{"formula": "Ir", "sg": "Fm-3m", "case": "interstitial H at the 1/2⟨110⟩ 60° dislocation, Burgers vector 1/2⟨110⟩, line along ⟨110⟩, glide plane (111), one defect per 8.1 Å of line", "xc": "RPBE on PBEsol geometries", "remark": "the same calculation in r2SCAN missed its lab check in other metals", "binding energy to the dislocation (positive if they attract) [eV]": 0.53}
{"formula": "silicon carbide", "sg": "P6_3mc", "case": "sulfur on the carbon sublattice at the C core of a basal 90° Shockley partial, 4H polytype, Burgers vector 1/3⟨1-100⟩, line along ⟨11-20⟩, glide plane (0001), core structure: glide set, with the double-period reconstruction, one defect per 12.3 Å of line", "xc": "r²SCAN", "remark": "this method missed its lab check in Si; the clean core has a lower form, which was corrected for", "binding energy to the dislocation (positive if they attract, Fermi level at mid-gap, charge +1 at the core and +2 in the bulk) [eV]": 1.61, "binding energy to the dislocation (positive if they attract, charge +2) [eV]": 0.95, "binding energy to the dislocation (positive if they attract, charge +1) [eV]": 2.41, "binding energy to the dislocation (positive if they attract, charge 0) [eV]": 3.27}
{"formula": "AlN", "sg": "P63mc", "case": "N vacancy at the threading screw (c-type) dislocation, Burgers vector [0001], line along [0001], lowest core structure found, one defect per 10.0 Å of line", "xc": "HSE06 on r²SCAN geometries", "remark": "the same calculation in r2SCAN missed its lab check in Si", "binding energy to the dislocation (positive if they attract, Fermi level 1.8 eV above the valence band) [eV]": 3.58, "binding energy to the dislocation (positive if they attract, Fermi level 3.94 eV above the valence band) [eV]": 4.83}
{"formula": "copper", "sg": "Fm-3m", "case": "Cu-site In impurity at the 60° dislocation (b = 1/2⟨110⟩), b = 1/2⟨110⟩, ξ ∥ ⟨110⟩, (111) glide plane, defect repeated periodically every 7.6 Å along the line", "xc": "r²SCAN on PBEsol geometries", "remark": "this method missed its lab check", "binding energy to the dislocation (positive if they attract) [eV]": 0.43}
{"formula": "Ru", "sg": "P63/mmc", "case": "Hf on Ru's site at the prismatic ⟨a⟩ edge dislocation, Burgers vector 1/3⟨11-20⟩, line along [0001], glide plane (1-100), one defect per 8.5 Å of line", "xc": "r²SCAN on PBEsol geometries", "remark": "this method missed its lab check in other metals", "binding energy to the dislocation (positive if they attract) [eV]": 2.16}
{"formula": "silicon", "sg": "Fd-3m", "case": "Co_i at the Lomer dislocation, Burgers vector 1/2⟨110⟩, line along ⟨110⟩, glide plane (001), core structure: 5/7 ring, one defect per 15.4 Å of line", "xc": "r²SCAN", "remark": "this method missed its lab check; the crystal between the cell's cores is strongly sheared", "binding energy to the dislocation (positive if they attract, Fermi level 0.21 eV above the valence band) [eV]": 0.30, "binding energy to the dislocation (positive if they attract, Fermi level 0.54 eV above the valence band) [eV]": 0.57}
{"formula": "Mo", "sg": "Im-3m", "case": "Ga on Mo's site at the 1/2⟨111⟩ edge dislocation, Burgers vector 1/2⟨111⟩, line along ⟨112⟩, glide plane (110), one defect per 7.7 Å of line", "xc": "RPBE on PBEsol geometries", "remark": "the same calculation in r2SCAN missed its lab check in other metals", "binding energy to the dislocation (positive if they attract) [eV]": 0.67}
{"formula": "GaAs", "sg": "F-43m", "case": "Te on As's site at the Ga core of the 90° Shockley partial, Burgers vector 1/6⟨112⟩, line along ⟨110⟩, glide plane (111), core structure: glide set, with the double-period reconstruction, one defect per 16.0 Å of line", "xc": "HSE06 on r²SCAN geometries", "remark": "the same calculation in r2SCAN missed its lab check in Si; includes the potential of a charged line, which depends on the cell", "binding energy to the dislocation (positive if they attract, Fermi level 0.45 eV above the valence band) [eV]": 0.58, "binding energy to the dislocation (positive if they attract, Fermi level 1.19 eV above the valence band) [eV]": 0.58}
{"formula": "germanium", "sg": "Fd-3m", "case": "fluorine interstitial at the 90° Shockley partial, Burgers vector 1/6⟨112⟩, line along ⟨110⟩, glide plane (111), core structure: glide set, with the double-period reconstruction, one defect per 16.1 Å of line", "xc": "HSE06 on r²SCAN geometries", "remark": "the same calculation in r2SCAN missed its lab check in Si; an electronic state is unsure", "binding energy to the dislocation (positive if they attract, charge -1) [eV]": 0.63}
{"formula": "W", "sg": "Im-3m", "case": "interstitial N at the 1/2⟨111⟩ edge dislocation, Burgers vector 1/2⟨111⟩, line along ⟨112⟩, glide plane (110), one defect per 7.7 Å of line", "xc": "PBEsol", "remark": "the same calculation in r2SCAN missed its lab check", "binding energy to the dislocation (positive if they attract) [eV]": 2.15}
{"formula": "gallium(III) nitride", "sg": "P6_3mc", "case": "Al substituting for Ga at a mixed (a+c) threading dislocation, b = 1/3⟨11-23⟩, line direction [0001], slip plane (1-100), lowest-energy core found, one defect every 10.4 Å along the line", "xc": "HSE06 on r²SCAN geometries", "remark": "the same calculation in r2SCAN missed its lab check in Si; may not be converged with the cell's size; the clean core glided as it trapped holes", "binding energy to the dislocation (positive if they attract, Fermi level 1 eV above the valence band) [eV]": 0.15, "binding energy to the dislocation (positive if they attract, Fermi level 2.79 eV above the valence band) [eV]": 0.15}
{"formula": "tantalum metal", "sg": "Im-3m", "case": "Ta vacancy at the 1/2⟨111⟩ screw dislocation line, b = 1/2⟨111⟩, line direction ⟨111⟩, defect spacing of 8.5 Å along the line", "xc": "r²SCAN on PBEsol geometries", "remark": "this method missed its lab check", "binding energy to the dislocation (positive if they attract) [eV]": 0.53}
{"formula": "nickel", "sg": "Fm-3m", "case": "1/2⟨110⟩ edge dislocation with an C interstitial, b = 1/2⟨110⟩, ξ ∥ ⟨112⟩, (111) glide plane, defect repeated periodically every 8.7 Å along the line", "xc": "r²SCAN on RPBE geometries", "remark": "this method missed its lab check", "binding energy to the dislocation (positive if they attract) [eV]": 0.57}
{"formula": "GaP", "sg": "F-43m", "case": "interstitial Ni at the P core of the 30° Shockley partial, Burgers vector 1/6⟨112⟩, line along ⟨110⟩, glide plane (111), core structure: glide set, with its core atoms paired along the line, one defect per 15.4 Å of line", "xc": "HSE06 on r²SCAN geometries", "remark": "the same calculation in r2SCAN missed its lab check in Si; includes the potential of a charged line, which depends on the cell", "binding energy to the dislocation (positive if they attract, Fermi level 0.36 eV above the valence band) [eV]": 0.31, "binding energy to the dislocation (positive if they attract, Fermi level 1.34 eV above the valence band) [eV]": 1.23}
{"formula": "indium(III) phosphide", "sg": "F-43m", "case": "In-site Si at the 90° P-core Shockley partial, Burgers vector 1/6⟨112⟩, line along ⟨110⟩, glide plane (111), core structure: glide set, with the double-period reconstruction, one defect per 16.7 Å of line", "xc": "HSE06 on r²SCAN geometries", "remark": "the same calculation in r2SCAN missed its lab check in Si; includes the potential of a charged line, which depends on the cell", "binding energy to the dislocation (positive if they attract, Fermi level 0.55 eV above the valence band) [eV]": 0.27, "binding energy to the dislocation (positive if they attract, Fermi level 1.35 eV above the valence band) [eV]": 0.96}
{"formula": "niobium metal", "sg": "Im-3m", "case": "substitutional Si on the Nb site at the 1/2⟨111⟩ edge dislocation, b = 1/2⟨111⟩, ξ ∥ ⟨112⟩, (110) glide plane, defect repeated periodically every 8.0 Å along the line", "xc": "RPBE on PBEsol geometries", "remark": "the same calculation in r2SCAN missed its lab check in other metals", "binding energy to the dislocation (positive if they attract) [eV]": 0.74}
{"formula": "Al", "sg": "Fm-3m", "case": "interstitial F at the 1/2⟨110⟩ 60° dislocation, Burgers vector 1/2⟨110⟩, line along ⟨110⟩, glide plane (111), one defect per 8.5 Å of line", "xc": "RPBE on PBEsol geometries", "remark": "the same calculation in r2SCAN missed its lab check", "binding energy to the dislocation (positive if they attract) [eV]": 0.60}